Computed values

r2SCAN gives AgCu2InS4 (I-42m) (on the lattice of AgCu2GaS4) a basal-plane resistivity due to electron-phonon scattering at 300 K of 48.18 μΩ·cm, a phonon-limited resistivity along the c axis at 300 K of 41.04 μΩ·cm, a total EPC strength λ of 0.471 and a 300 K electron mean free path of 4.228 nm.
r2SCAN gives Ag<sub>2</sub>ZnGeTe<sub>2</sub>Se<sub>2</sub> (#1) a D<sub>calc</sub> of 5.775 g/cm3, a mean NN distance of 2.525 Å, a lattice parameter a of 6.177 Å, a cell length b of 6.182 Å, a c of 7.149 Å and an avg. NN distance at the Ag site (4 neighbors) of 2.723 Å.
r2SCAN gives Ti<sub>2</sub>CuAl (#38) (cell parameters taken from Sc<sub>2</sub>CuAl) a mean NN distance of 2.687 Å and an avg. NN distance at the Ti site (13 neighbors) of 3.082 Å.
vdW-DF3-opt2 gives CaHOF (#160) ((0001) biaxial strain, ε = +0.8%) (remark: without LO-TO splitting) a highest phonon wavenumber at q = 0 (without LO–TO splitting) of 3482 cm^-1.
SOGGA predicts that MgLa<sub>2</sub>Y (#99) ((001) biaxial strain, ε = +0.8%) has a volume per atom of 30.5 A^3/atom.
r2SCAN predicts that ordered In<sub>0.2</sub>Ga<sub>0.4</sub>Al<sub>0.4</sub>P (#119) has a D<sub>calc</sub> of 3.600 g/cm3, a mean NN distance of 2.387 Å, a lattice parameter a of 3.920 Å, a c of 27.80 Å and an avg. NN distance at the P site (4 neighbors) of 2.404 Å.
PBEsol predicts that VNi<sub>2</sub>Zn (#123) (cell parameters taken from VRu<sub>2</sub>Zn) has a theoretical energy gap of 0.00 eV.
PBEsol on HSE06 bands + spin-orbit coupling gives InAl2P2As (I-4m2) (-4.5% biaxial strain in the (110) plane) a mean mobility of electrons over crystal directions at 300 K of 475.4 cm²/Vs, a mean mobility of electrons parallel to the strained plane at T = 300 K of 414.8 cm²/Vs, an electron mobility perpendicular to the strained plane at 300 K of 596.5 cm²/Vs, a hole mobility at 300 K averaged over x, y and z of 464.2 cm²/Vs, a hole mobility at 300 K averaged over directions in the strained plane of 524.5 cm²/Vs and a 300 K hole mobility in the direction normal to the strained plane of 343.7 cm²/Vs.
DD-RSH-CAM predicts that ZnInGaSe<sub>2</sub>STe (#1) has a theoretical energy gap of 2.35 eV.
AM05 predicts that wurtzite-derived Mg2SbN3 (Cmc21) has a theoretical lowest direct band-gap energy E<sub>dir</sub> of 1.627 eV.
MN12-SX predicts that ordered Ge<sub>0.25</sub>Si<sub>0.75</sub> (#59) has a theoretical lowest direct band-gap energy E<sub>dir</sub> of 1.227 eV.
PBEsol predicts that LaPtGe<sub>3</sub> (#107) (uniaxial strain ε = +1.5% along [001]) has a volume per atom of 20.0 A^3/atom.